Calculated properties

compound  space group  system  method  remark  result
gas-phase dissociation LuMe → Lu + CH3  -  -  CCSD(T)//ωB97X-D3(BJ)  not checked against measurements; an atom's spin-orbit lowering may be too small  bond dissociation energy D_0 3.15 eV
bond scission of adsorbed SiI₃OH that gives SiI₃* and OH* on the Si-terminated (110) surface of Mo₃Si  -  -  harmonic transition-state theory on rev-vdW-DF2  this method missed its lab check on barriers; DFT didn't follow the whole path  log10 of the forward rate constant in s⁻¹ at 200 °C 0.8; log10 of the forward rate constant in s⁻¹ at 300 °C 2.9; log10 of the forward rate constant in s⁻¹ at 400 °C 4.4; log10 of the backward rate constant in site⁻¹ s⁻¹ at 300 °C and unit coverages 2.3; log₁₀ of the surface reaction probability per collision from the gas phase at 300 °C 0.0
Ti in place of one Al atom 2.8 Å below the Al-terminated RuAl(100) surface  -  -  BEEF-vdW on rescaled rev-vdW-DF2 geometries  the same calculation in rev-vdW-DF2 missed its lab check on pure metals  substitution energy E_sub (Ti on the Al site, elemental solid reference states) -0.47 eV; seg. energy (ref. like site at depth 5.8 Å, negative favors this site) 0.09 eV
an isolated pair of neutral B and Fe atoms  -  lowest electronic state found, relative to the separate atoms  scalar-relativistic PBE0  not checked against measurements  two-body interaction energy at 0.35 Å separation 756.8 eV; two-body interaction energy at 0.4 Å separation 539.6 eV; two-body interaction energy at 0.45 Å separation 395.2 eV; two-body interaction energy at 0.5 Å separation 292.2 eV; two-body interaction energy at 0.6 Å separation 158.9 eV; two-body interaction energy at 0.7 Å separation 86.80 eV
substitutional Ti on Al sites at the Σ5 (210)[001] STGB in L1₂ Al₃Sc  -  solute concentration per unit boundary area: 2.68 nm⁻²  PBEsol + Landauer transport  the same calculation in r2SCAN missed its lab check on pure metals' clean boundaries; what a magnetic solute adds depends strongly on the functional; the functionals differ on the solute's moment; may not be converged  segregation-induced change in GB specific resistance 0.89 fΩ m²; RA 2.37 fΩ m²; ⟨R⟩, average electron reflection probability 57.9 %; area-normalised Landauer conductance, G/A 0.2440 ×10¹⁵ S/m²
gas-phase reaction TaCl(OH)4 → TaCl(OH)3 + OH  -  -  a collision-limit estimate on r2SCAN-D4//PBE0-D3(BJ)  not checked against measurements  log10(k∞,max/s⁻¹) at 200 °C -31.7; log10(k∞,max/s⁻¹) at 300 °C -22.8; log10(k∞,max/s⁻¹) at 400 °C -16.5
zincblende boron nitride  -  Mg_B, defect charge +1, spin magnetic moment 2 μB  HSE  rough, as its spin state depends on the k-points  minimum principal value of the onsite force-constant tensor Φii of the magnesium atom 23.8 eV/Å²; on-site force constant of Mg along the intermediate principal axis 23.8 eV/Å²; on-site spring constant k_max of magnesium in the direction of greatest stiffness 29.3 eV/Å²
Hf5GaSn3  P63/mcm  r2SCAN structure  r2SCAN + SOC  -  ⟨vF⟩ 3.80 ×10⁵ m/s
the reaction CH3CH2C(C)O* → CH3CHC(C)O* + H* on Mo(321)  -  -  optB88-vdW//rev-vdW-DF2  not checked against measurements  reaction energy for separately adsorbed reactants and products -0.20 eV
acid–base equilibrium [Ga(C₆H₅N₃)(H₂O)₅]³⁺ ⇌ H⁺ + [Ga(C₆H₅N₃)(OH)(H₂O)₄]²⁺ in aqueous medium  -  ligand, in any protonation state: benzotriazole  r2SCAN-D4/SMD//B3LYP-D4 with no outer waters and a literature proton hydration energy  the same calculation in ωB97M-V/SMD missed its lab check; the method's mean absolute error on like measurements is 4.0 log units  negative base-10 logarithm of the acid dissociation constant at 25 °C -2.9
HCN* → CN* + H* on the Si-terminated tetragonal WSi₂(112) surface  -  -  harmonic transition-state theory on r2SCAN+rVV10//rev-vdW-DF2  the same calculation in rev-vdW-DF2 missed its lab check on barriers; the surface itself rearranges  log10 of the forward rate constant in s⁻¹ at 200 °C 0.4; log10 of the forward rate constant in s⁻¹ at 300 °C 2.8; log10 of the forward rate constant in s⁻¹ at 400 °C 4.4
anatase TiO2 with 1 La for Ti and 1 F for O in 16 formula units  -  lowest arrangement found, stress-free  LDA  the same calculation in r2SCAN+rVV10 missed its lab check; the rutile cell is partly reconstructed; the rutile cell can't hold a distortion that may lower it; these methods wrongly put other TiO2 phases below rutile  total energy referenced to the rutile polymorph -48.6 meV per formula unit